Simulation summary

r²SCAN on r²SCAN+rVV10 geometries predicts that an O atom (in C2H4O; bonded to C, and to Si of the surface) of reacted MeCHO (turned into C3H7O (with CH3 from the slab, on Si)) on amorphous SiO2 with 4.1 Si-CH3 per nm² (coverage 0.69 per nm²) (remark: one small patch, and a learned potential made the glass; other products may be lower) has an initial-state Bader charge of O (no core hole) of -1.40 e, an O Bader charge (core-hole state, incl. hole charge) of -0.79 e and a ΔN_Bader of the adsorbate (core-hole state minus ground state, overestimates charge transfer) of 0.34.